1. La8As4Se3 (space group C2/m): r2SCAN+rVV10 states at the Fermi level per eV per atom of its element (La 5d) 0.74, states at the Fermi level per eV per atom of its element (La 4f) 0.092, states at the Fermi level per eV per atom of its element (As 4s) 0.003, states at the Fermi level per eV per atom of its element (As 4p) 0.075, states at the Fermi level per eV per atom of its element (Se 4p) 0.054